Relaxed structures from a DFT study of the etch step (*C)2Si(OH)2 + H2O(g) + H2O(g) → (*C)Si(OH)3 + *CH + H2O(g) (H2O breaking the Si-C back bond, with a second H2O as the proton's relay; once the site has reacted with 1 H2O) on 4H-SiC(0001), with one H on each top Si atom

They can include metastable forms, forms that only their symmetry keeps from distorting, and reference structures, such as a clean host or a free molecule. Many lattices were held, and may come from another functional. Learned potentials proposed many of the starting structures, and made any amorphous part.

A slab (48 C, 30 H, 4 O and 48 Si atoms), relaxed in r2SCAN+rVV10 with the first 36 atoms held:
130
Lattice="10.6518 0 0 -5.3259 9.2248 0 0 0 27.5" pbc="T T F"
H 0 0 6
H 5.326 0 6
H 2.663 1.537 6
H 7.989 1.537 6
H 0 3.075 6
H 5.326 3.075 6
H -2.663 4.612 6
H 2.663 4.612 6
H 0 6.15 6
H 5.326 6.15 6
H -2.663 7.687 6
H 2.663 7.687 6
C 0 0 7.098
C 5.326 0 7.098
C 2.663 1.537 7.098
C 7.989 1.537 7.098
C 0 3.075 7.098
C 5.326 3.075 7.098
C -2.663 4.612 7.098
C 2.663 4.612 7.098
C 0 6.15 7.098
C 5.326 6.15 7.098
C -2.663 7.687 7.098
C 2.663 7.687 7.098
Si 3.551 0 7.729
Si 8.877 0 7.729
Si 0.888 1.537 7.729
Si 6.214 1.537 7.729
Si -1.775 3.075 7.729
Si 3.551 3.075 7.729
Si 0.888 4.612 7.729
Si 6.213 4.612 7.729
Si -1.775 6.15 7.729
Si 3.551 6.15 7.729
Si -4.438 7.687 7.729
Si 0.888 7.687 7.729
C 3.553 0.005 9.598
C 8.873 0.003 9.618
C 0.887 1.543 9.618
C 6.217 1.535 9.62
C -1.777 3.078 9.627
C 3.562 3.077 9.618
C 0.888 4.608 9.62
C 6.219 4.612 9.622
C -1.777 6.145 9.622
C 3.545 6.151 9.598
C -4.439 7.689 9.607
C 0.88 7.678 9.618
Si -0.001 0.002 10.238
Si 2.669 1.539 10.231
Si 2.669 4.615 10.236
Si 5.315 6.15 10.222
Si -2.658 7.697 10.222
Si 2.658 7.683 10.233
Si -0.004 9.22 10.237
Si 7.988 1.543 10.26
Si -0.005 3.078 10.261
Si 5.341 3.074 10.26
Si -2.662 4.611 10.273
Si -0.006 6.136 10.261
C 0.001 0 12.115
C 2.677 1.539 12.103
C 2.676 4.615 12.112
C 5.301 6.155 12.085
C -2.655 7.711 12.085
C 2.653 7.677 12.105
C -0.007 9.214 12.113
C 7.99 1.544 12.155
C -0.006 3.078 12.156
C 5.353 3.072 12.158
C -2.672 4.63 12.186
C -0.011 6.123 12.161
Si 1.781 0.012 12.737
Si 1.796 3.075 12.727
Si -3.587 6.213 12.69
Si 4.425 7.689 12.736
Si 1.766 9.208 12.732
Si -0.881 1.525 12.777
Si 4.45 1.532 12.756
Si 4.451 4.611 12.759
Si 1.774 6.138 12.759
Si -0.892 7.675 12.758
Si 7.124 3.085 12.85
Si -0.908 4.596 12.856
C 6.993 6.333 14.532
C 1.787 0.023 14.622
C 4.468 1.517 14.645
C 1.848 3.06 14.584
C 1.778 6.114 14.649
C 4.411 7.689 14.616
C 1.754 9.159 14.594
C 9.783 1.502 14.675
C 4.472 4.6 14.655
H 7.524 5.406 14.681
C -0.892 7.651 14.651
C 7.151 3.017 14.804
C -0.862 4.537 14.82
Si 2.697 1.533 15.236
Si 2.689 4.588 15.247
Si 2.652 7.657 15.24
Si 0.006 9.191 15.248
Si 7.994 1.392 15.28
Si 0.134 2.988 15.28
Si 5.339 3.055 15.311
Si 0.011 6.132 15.318
Si 5.292 6.176 15.263
Si -2.666 7.724 15.257
Si 5.343 9.19 15.252
Si 8.267 4.121 15.877
H 7.907 1.102 16.734
H 2.682 1.552 16.727
H 0.47 2.867 16.716
H 2.661 4.556 16.739
H 5.21 6.245 16.74
H 2.651 7.679 16.73
H -2.679 7.787 16.74
H 0.036 9.199 16.739
H 5.362 9.152 16.743
H 5.237 3.04 16.799
O 7.52 5.222 16.822
H 0.061 6.228 16.803
O -1.737 3.189 17.117
H 8.255 2.828 17.72
H -2.905 5.199 17.788
H -0.306 3.798 18.288
O -0.033 4.301 19.074
H 0.762 3.876 19.405
O -2.532 5.239 19.423
H -1.587 4.994 19.51
H -2.602 6.144 19.741

A slab (48 C, 30 H, 4 O and 48 Si atoms), relaxed in r2SCAN+rVV10 with the first 36 atoms held:
130
Lattice="10.6518 0 0 -5.3259 9.2248 0 0 0 27.5" pbc="T T F"
H 0 0 6
H 5.326 0 6
H 2.663 1.537 6
H 7.989 1.537 6
H 0 3.075 6
H 5.326 3.075 6
H -2.663 4.612 6
H 2.663 4.612 6
H 0 6.15 6
H 5.326 6.15 6
H -2.663 7.687 6
H 2.663 7.687 6
C 0 0 7.098
C 5.326 0 7.098
C 2.663 1.537 7.098
C 7.989 1.537 7.098
C 0 3.075 7.098
C 5.326 3.075 7.098
C -2.663 4.612 7.098
C 2.663 4.612 7.098
C 0 6.15 7.098
C 5.326 6.15 7.098
C -2.663 7.687 7.098
C 2.663 7.687 7.098
Si 3.551 0 7.729
Si 8.877 0 7.729
Si 0.888 1.537 7.729
Si 6.214 1.537 7.729
Si -1.775 3.075 7.729
Si 3.551 3.075 7.729
Si 0.888 4.612 7.729
Si 6.213 4.612 7.729
Si -1.775 6.15 7.729
Si 3.551 6.15 7.729
Si -4.438 7.687 7.729
Si 0.888 7.687 7.729
C 3.552 0.004 9.599
C 8.873 0.003 9.618
C 0.887 1.542 9.618
C 6.217 1.535 9.621
C -1.777 3.078 9.627
C 3.563 3.077 9.618
C 0.888 4.608 9.62
C 6.218 4.612 9.622
C -1.777 6.145 9.622
C 3.546 6.15 9.599
C -4.439 7.689 9.608
C 0.88 7.678 9.617
Si -0.001 0.002 10.239
Si 2.669 1.539 10.232
Si 2.669 4.614 10.237
Si 5.315 6.151 10.223
Si -2.658 7.697 10.223
Si 2.659 7.682 10.231
Si -0.005 9.22 10.236
Si 7.989 1.543 10.26
Si -0.004 3.078 10.26
Si 5.341 3.073 10.26
Si -2.662 4.611 10.273
Si -0.006 6.137 10.26
C 0 0 12.117
C 2.676 1.54 12.104
C 2.676 4.614 12.113
C 5.302 6.155 12.087
C -2.655 7.711 12.086
C 2.655 7.676 12.103
C -0.009 9.214 12.111
C 7.99 1.544 12.156
C -0.006 3.077 12.155
C 5.354 3.071 12.16
C -2.672 4.629 12.187
C -0.01 6.125 12.157
Si 1.781 0.012 12.736
Si 1.794 3.074 12.732
Si -3.586 6.211 12.693
Si 4.425 7.689 12.737
Si 1.765 9.206 12.726
Si -0.88 1.527 12.78
Si 4.449 1.532 12.755
Si 4.451 4.611 12.756
Si 1.774 6.137 12.757
Si -0.893 7.675 12.758
Si 7.126 3.085 12.852
Si -0.906 4.597 12.851
C -3.656 6.332 14.536
C 1.787 0.024 14.619
C 4.467 1.517 14.646
C 1.841 3.06 14.592
C 1.779 6.114 14.646
C 4.412 7.689 14.622
C 1.752 9.154 14.583
C -0.868 1.504 14.681
C 4.471 4.599 14.651
H -3.122 5.407 14.687
C -0.894 7.652 14.654
C 7.154 3.016 14.816
C -0.861 4.542 14.799
Si 2.693 1.533 15.236
Si 2.688 4.588 15.247
Si 2.649 7.656 15.238
Si 0.008 9.19 15.242
Si 7.994 1.378 15.28
Si 0.124 2.999 15.296
Si 5.337 3.056 15.304
Si 0.01 6.128 15.31
Si 5.294 6.173 15.259
Si -2.668 7.729 15.264
Si -5.306 9.193 15.255
Si -2.371 4.122 15.874
H 7.913 1.033 16.718
H 2.683 1.548 16.728
H 0.434 2.926 16.742
H 2.673 4.564 16.738
H 5.242 6.214 16.741
H 2.639 7.682 16.728
H -2.683 7.831 16.741
H -5.282 9.153 16.744
H 0.047 9.205 16.736
H 5.225 3.053 16.794
O -2.969 5.314 16.829
H 0.069 6.21 16.798
O 8.786 3.094 17.087
H -1.45 3.535 17.84
H -2.901 5.127 17.792
H 7.356 1.99 18.274
H 5.916 2.076 18.771
O 6.828 2.141 19.075
O -2.588 4.496 19.384
H 7.492 3.693 19.451
H -2.671 4.981 20.209

A slab (48 C, 28 H, 3 O and 48 Si atoms), relaxed in r2SCAN+rVV10 with the first 36 atoms held:
127
Lattice="10.6518 0 0 -5.3259 9.2248 0 0 0 27.5" pbc="T T F"
H 0 0 6
H 5.326 0 6
H 2.663 1.537 6
H 7.989 1.537 6
H 0 3.075 6
H 5.326 3.075 6
H -2.663 4.612 6
H 2.663 4.612 6
H 0 6.15 6
H 5.326 6.15 6
H -2.663 7.687 6
H 2.663 7.687 6
C 0 0 7.098
C 5.326 0 7.098
C 2.663 1.537 7.098
C 7.989 1.537 7.098
C 0 3.075 7.098
C 5.326 3.075 7.098
C -2.663 4.612 7.098
C 2.663 4.612 7.098
C 0 6.15 7.098
C 5.326 6.15 7.098
C -2.663 7.687 7.098
C 2.663 7.687 7.098
Si 3.551 0 7.729
Si 8.877 0 7.729
Si 0.888 1.537 7.729
Si 6.214 1.537 7.729
Si -1.775 3.075 7.729
Si 3.551 3.075 7.729
Si 0.888 4.612 7.729
Si 6.213 4.612 7.729
Si -1.775 6.15 7.729
Si 3.551 6.15 7.729
Si -4.438 7.687 7.729
Si 0.888 7.687 7.729
C 8.87 0.012 9.623
C 0.89 1.538 9.603
C 6.213 1.537 9.624
C 3.564 3.074 9.623
C 8.872 3.079 9.628
C 0.89 4.611 9.609
C 6.218 4.611 9.628
C -1.78 6.141 9.625
C 3.551 6.152 9.605
C 0.884 7.685 9.604
C 6.211 7.688 9.61
C -1.776 9.22 9.606
Si -0.001 0.005 10.233
Si 2.665 1.533 10.228
Si 0.003 3.073 10.235
Si 2.668 4.614 10.233
Si 0 6.148 10.236
Si 5.324 6.151 10.238
Si -2.666 7.685 10.239
Si 2.658 7.688 10.227
Si -0.004 9.218 10.234
Si 7.98 1.553 10.272
Si 5.344 3.074 10.272
Si 7.985 4.606 10.285
C -0.002 0.007 12.104
C 2.666 1.528 12.096
C 0.01 3.069 12.105
C 2.669 4.613 12.104
C 0.004 6.148 12.109
C 5.318 6.154 12.11
C -2.669 7.686 12.116
C 2.654 7.686 12.095
C -0.008 9.213 12.108
C 7.975 1.56 12.189
C 5.351 3.074 12.189
C -2.66 4.616 12.215
Si 4.43 1.518 12.743
Si 1.791 3.067 12.724
Si 1.776 6.145 12.737
Si 4.424 7.698 12.722
Si -3.555 9.223 12.74
Si 1.762 9.21 12.741
Si -0.878 1.541 12.758
Si -0.85 4.606 12.765
Si 4.435 4.621 12.759
Si 7.08 6.173 12.78
Si -0.896 7.674 12.752
Si 7.115 3.102 12.921
C -0.882 1.532 14.64
C 4.393 1.47 14.611
C 1.815 3.046 14.589
C -0.734 4.578 14.631
C 4.426 4.613 14.638
C 1.779 6.129 14.623
C -0.906 7.657 14.645
C 4.392 7.711 14.585
C -3.574 9.215 14.626
C 1.741 9.159 14.61
C 6.995 6.257 14.659
H -1.755 4.519 14.985
H 7.451 5.343 15.026
C 7.027 2.958 15.058
Si 2.639 1.507 15.232
Si 2.648 4.59 15.233
Si 2.647 7.656 15.226
Si -0.018 9.193 15.242
Si 5.312 9.203 15.235
Si 8.014 1.377 15.273
Si 0.078 3.028 15.273
Si 5.162 3.011 15.283
Si 0.02 6.143 15.269
Si 5.235 6.195 15.269
Si -2.678 7.705 15.28
H 8.222 1.061 16.717
H 2.642 1.517 16.722
H 0.354 2.893 16.721
H 4.813 3.018 16.727
H 2.622 4.582 16.724
H 4.961 6.381 16.711
H 2.653 7.666 16.717
H 0.004 9.222 16.735
H 5.312 9.171 16.725
H 0.045 6.18 16.758
H -2.65 7.745 16.768
Si 7.327 3.538 16.882
O -1.735 3.797 17.11
O 6.61 4.932 17.327
H 5.802 4.848 17.84
H 7.063 1.587 17.99
O 6.768 2.5 18.024
H -1.436 3.847 18.022

A slab (48 C, 28 H, 3 O and 48 Si atoms), relaxed in r2SCAN+rVV10 with the first 36 atoms held:
127
Lattice="10.6518 0 0 -5.3259 9.2248 0 0 0 27.5" pbc="T T F"
H 0 0 6
H 5.326 0 6
H 2.663 1.537 6
H 7.989 1.537 6
H 0 3.075 6
H 5.326 3.075 6
H -2.663 4.612 6
H 2.663 4.612 6
H 0 6.15 6
H 5.326 6.15 6
H -2.663 7.687 6
H 2.663 7.687 6
C 0 0 7.098
C 5.326 0 7.098
C 2.663 1.537 7.098
C 7.989 1.537 7.098
C 0 3.075 7.098
C 5.326 3.075 7.098
C -2.663 4.612 7.098
C 2.663 4.612 7.098
C 0 6.15 7.098
C 5.326 6.15 7.098
C -2.663 7.687 7.098
C 2.663 7.687 7.098
Si 3.551 0 7.729
Si 8.877 0 7.729
Si 0.888 1.537 7.729
Si 6.214 1.537 7.729
Si -1.775 3.075 7.729
Si 3.551 3.075 7.729
Si 0.888 4.612 7.729
Si 6.213 4.612 7.729
Si -1.775 6.15 7.729
Si 3.551 6.15 7.729
Si -4.438 7.687 7.729
Si 0.888 7.687 7.729
C 8.87 0.012 9.623
C 0.89 1.539 9.604
C 6.214 1.537 9.624
C 3.564 3.074 9.623
C 8.872 3.078 9.628
C 0.89 4.611 9.608
C 6.218 4.611 9.628
C -1.781 6.141 9.625
C 3.551 6.152 9.604
C 0.884 7.685 9.605
C 6.211 7.689 9.609
C -1.776 9.22 9.605
Si -0.001 0.005 10.233
Si 2.666 1.533 10.228
Si 0.002 3.073 10.236
Si 2.667 4.614 10.231
Si 0 6.147 10.237
Si 5.324 6.152 10.237
Si -2.666 7.685 10.238
Si 2.658 7.688 10.228
Si -0.004 9.219 10.235
Si 7.98 1.553 10.273
Si 5.344 3.074 10.272
Si 7.985 4.606 10.284
C -0.002 0.007 12.105
C 2.667 1.528 12.096
C 0.009 3.069 12.105
C 2.668 4.614 12.102
C 0.003 6.147 12.111
C 5.318 6.155 12.108
C -2.669 7.687 12.114
C 2.653 7.686 12.097
C -0.007 9.213 12.11
C 7.975 1.56 12.19
C 5.351 3.074 12.188
C -2.661 4.616 12.213
Si 4.431 1.519 12.745
Si 1.792 3.067 12.721
Si 1.776 6.145 12.737
Si 4.424 7.698 12.723
Si -3.555 9.223 12.74
Si 1.762 9.21 12.743
Si -0.878 1.541 12.759
Si -0.853 4.605 12.767
Si 4.435 4.622 12.754
Si 7.08 6.174 12.776
Si -0.896 7.675 12.751
Si 7.115 3.102 12.924
C -0.881 1.531 14.64
C 4.394 1.471 14.614
C 1.818 3.046 14.583
C -0.738 4.574 14.637
C 4.425 4.615 14.629
C 1.776 6.128 14.625
C -0.907 7.657 14.643
C 4.392 7.71 14.588
C -3.573 9.216 14.626
C 1.741 9.157 14.614
C 6.996 6.257 14.653
H -1.758 4.504 14.996
H 7.449 5.34 15.018
C 7.026 2.957 15.051
Si 2.64 1.508 15.233
Si 2.649 4.588 15.23
Si 2.647 7.655 15.229
Si -0.019 9.194 15.247
Si 5.312 9.203 15.237
Si 8.013 1.378 15.272
Si 0.085 3.025 15.274
Si 5.162 3.016 15.281
Si 0.017 6.143 15.26
Si 5.237 6.192 15.262
Si -2.679 7.704 15.276
H 8.224 1.087 16.718
H 2.641 1.521 16.722
H 0.371 2.905 16.718
H 4.807 3.058 16.721
H 2.625 4.578 16.721
H 4.975 6.356 16.71
H 2.655 7.663 16.72
H -0.002 9.211 16.738
H 5.314 9.169 16.727
H 0.025 6.171 16.755
H -2.649 7.741 16.764
Si 7.333 3.517 16.889
O -1.727 3.655 17.189
O 6.7 4.958 17.312
H -1.437 4.398 17.725
H 5.932 4.934 17.89
O 6.672 2.48 17.976
H 7.146 1.66 18.135

A slab (48 C, 28 H, 3 O and 48 Si atoms), relaxed in r2SCAN+rVV10 with the first 36 atoms held:
127
Lattice="10.6518 0 0 -5.3259 9.2248 0 0 0 27.5" pbc="T T F"
H 0 0 6
H 5.326 0 6
H 2.663 1.537 6
H 7.989 1.537 6
H 0 3.075 6
H 5.326 3.075 6
H -2.663 4.612 6
H 2.663 4.612 6
H 0 6.15 6
H 5.326 6.15 6
H -2.663 7.687 6
H 2.663 7.687 6
C 0 0 7.098
C 5.326 0 7.098
C 2.663 1.537 7.098
C 7.989 1.537 7.098
C 0 3.075 7.098
C 5.326 3.075 7.098
C -2.663 4.612 7.098
C 2.663 4.612 7.098
C 0 6.15 7.098
C 5.326 6.15 7.098
C -2.663 7.687 7.098
C 2.663 7.687 7.098
Si 3.551 0 7.729
Si 8.877 0 7.729
Si 0.888 1.537 7.729
Si 6.214 1.537 7.729
Si -1.775 3.075 7.729
Si 3.551 3.075 7.729
Si 0.888 4.612 7.729
Si 6.213 4.612 7.729
Si -1.775 6.15 7.729
Si 3.551 6.15 7.729
Si -4.438 7.687 7.729
Si 0.888 7.687 7.729
C 8.869 0.011 9.623
C 0.89 1.539 9.604
C 6.214 1.538 9.624
C 3.564 3.074 9.623
C 8.872 3.078 9.628
C 0.89 4.611 9.609
C 6.218 4.611 9.628
C -1.78 6.141 9.625
C 3.551 6.152 9.604
C 0.884 7.685 9.605
C 6.211 7.688 9.608
C -1.776 9.22 9.605
Si -0.001 0.005 10.232
Si 2.666 1.533 10.228
Si 0.003 3.073 10.236
Si 2.668 4.614 10.232
Si 0 6.147 10.237
Si 5.323 6.151 10.237
Si -2.666 7.686 10.237
Si 2.658 7.688 10.229
Si -0.004 9.219 10.235
Si 7.979 1.553 10.273
Si 5.344 3.074 10.273
Si 7.984 4.606 10.284
C -0.002 0.005 12.103
C 2.668 1.528 12.096
C 0.009 3.069 12.106
C 2.669 4.614 12.104
C 0.002 6.145 12.113
C 5.317 6.155 12.107
C -2.668 7.688 12.112
C 2.652 7.686 12.097
C -0.007 9.213 12.11
C 7.975 1.56 12.189
C 5.351 3.074 12.189
C -2.662 4.617 12.213
Si 4.432 1.519 12.746
Si 1.792 3.067 12.721
Si 1.776 6.145 12.738
Si -0.896 7.675 12.75
Si 4.424 7.697 12.722
Si -3.555 9.223 12.739
Si 1.762 9.211 12.745
Si -0.878 1.538 12.755
Si -0.856 4.604 12.767
Si 4.436 4.622 12.758
Si 7.078 6.176 12.773
Si 7.116 3.102 12.925
C -0.88 1.527 14.634
C 4.397 1.473 14.615
C 1.82 3.046 14.584
C -0.744 4.57 14.641
C 4.427 4.615 14.636
C 1.775 6.126 14.629
C 6.993 6.262 14.648
C -0.907 7.658 14.642
C 4.391 7.708 14.585
C -3.572 9.217 14.625
C 1.741 9.159 14.616
C 7.035 2.96 15.043
H -1.77 4.494 14.988
H 7.446 5.343 15.005
Si 2.643 1.508 15.233
Si 2.651 4.587 15.235
Si 2.648 7.656 15.231
Si -0.018 9.195 15.25
Si 5.312 9.2 15.234
Si 8.017 1.378 15.276
Si 0.086 3.017 15.263
Si 5.168 3.017 15.288
Si 0.014 6.144 15.254
Si 5.237 6.193 15.273
Si -2.68 7.705 15.273
H 8.229 1.096 16.721
H 2.64 1.521 16.722
H 0.349 2.915 16.713
H 4.821 3.045 16.728
H 2.622 4.575 16.725
H 4.956 6.383 16.714
H 2.654 7.665 16.721
H -0.006 9.206 16.74
H 5.314 9.169 16.724
H 0.004 6.157 16.754
H -2.649 7.739 16.762
Si 7.357 3.526 16.875
O 6.684 4.975 17.204
O -1.727 3.63 17.307
H -1.33 4.505 17.378
O 6.683 2.486 17.953
H 6.092 4.992 17.962
H 7.29 1.842 18.327

A slab (48 C, 28 H, 3 O and 48 Si atoms), relaxed in r2SCAN+rVV10 with the first 36 atoms held:
127
Lattice="10.6518 0 0 -5.3259 9.2248 0 0 0 27.5" pbc="T T F"
H 0 0 6
H 5.326 0 6
H 2.663 1.537 6
H 7.989 1.537 6
H 0 3.075 6
H 5.326 3.075 6
H -2.663 4.612 6
H 2.663 4.612 6
H 0 6.15 6
H 5.326 6.15 6
H -2.663 7.687 6
H 2.663 7.687 6
C 0 0 7.098
C 5.326 0 7.098
C 2.663 1.537 7.098
C 7.989 1.537 7.098
C 0 3.075 7.098
C 5.326 3.075 7.098
C -2.663 4.612 7.098
C 2.663 4.612 7.098
C 0 6.15 7.098
C 5.326 6.15 7.098
C -2.663 7.687 7.098
C 2.663 7.687 7.098
Si 3.551 0 7.729
Si 8.877 0 7.729
Si 0.888 1.537 7.729
Si 6.214 1.537 7.729
Si -1.775 3.075 7.729
Si 3.551 3.075 7.729
Si 0.888 4.612 7.729
Si 6.213 4.612 7.729
Si -1.775 6.15 7.729
Si 3.551 6.15 7.729
Si -4.438 7.687 7.729
Si 0.888 7.687 7.729
C 3.549 0.001 9.603
C 8.875 0 9.605
C 0.882 1.55 9.623
C 6.214 1.535 9.609
C -1.776 3.08 9.628
C 3.556 3.077 9.606
C 0.888 4.612 9.624
C 6.224 4.612 9.625
C -1.776 6.145 9.628
C 3.554 6.148 9.604
C -4.438 7.69 9.608
C 0.881 7.675 9.623
Si -0.003 0.004 10.232
Si 2.666 1.542 10.228
Si 7.989 1.535 10.238
Si 5.33 3.074 10.239
Si 2.671 4.612 10.234
Si 5.328 6.151 10.236
Si -2.662 7.691 10.235
Si 2.665 7.683 10.227
Si -0.004 9.221 10.232
Si -0.008 3.091 10.272
Si -2.655 4.612 10.284
Si -0.008 6.134 10.272
C -0.002 0.005 12.104
C 2.67 1.545 12.096
C 7.989 1.529 12.109
C 5.331 3.071 12.115
C 2.678 4.612 12.108
C 5.326 6.155 12.109
C -2.661 7.699 12.104
C 2.669 7.68 12.095
C -0.004 9.219 12.104
C -0.011 3.097 12.188
C 7.985 4.613 12.214
C -0.012 6.127 12.188
Si 1.776 0.017 12.724
Si 4.443 1.535 12.74
Si 1.797 3.078 12.742
Si 1.796 6.146 12.741
Si 4.442 7.691 12.737
Si 1.774 9.207 12.721
Si 9.759 1.53 12.758
Si 7.092 3.045 12.779
Si 4.455 4.613 12.752
Si -3.564 6.186 12.766
Si -0.895 7.694 12.757
Si -0.918 4.611 12.92
C 1.782 0.049 14.589
C -0.881 1.527 14.637
C 4.459 1.523 14.625
C 1.856 3.069 14.61
C 4.475 4.612 14.645
C 1.85 6.153 14.61
C -3.597 6.301 14.632
C -0.884 7.695 14.639
C 4.455 7.701 14.622
C 1.779 9.173 14.583
C 7.062 2.93 14.658
H 7.626 3.781 15.026
H -3.037 5.445 14.987
C -0.749 4.607 15.057
Si 5.354 -0.001 15.234
Si 2.702 1.533 15.231
Si 2.7 4.612 15.24
Si 2.699 7.69 15.225
Si -5.298 9.223 15.231
Si 7.996 1.437 15.267
Si 0.138 2.965 15.282
Si 5.319 3.054 15.28
Si 5.322 6.172 15.269
Si 0.127 6.251 15.271
Si -2.659 7.778 15.274
H 5.381 0.016 16.724
H 7.972 1.106 16.709
H 2.692 1.533 16.72
H 0.303 2.66 16.726
H 2.662 4.617 16.733
H 0.293 6.585 16.716
H 2.686 7.69 16.716
H -2.677 8.089 16.721
H -5.278 9.205 16.723
H 5.268 3.057 16.767
H 5.276 6.174 16.758
Si -1.401 4.577 16.881
O -2.415 5.828 17.112
O 8.402 3.257 17.319
H 8.878 2.603 17.838
O -0.224 4.606 18.026
H 0.445 5.293 17.977
H -2.554 6.103 18.023
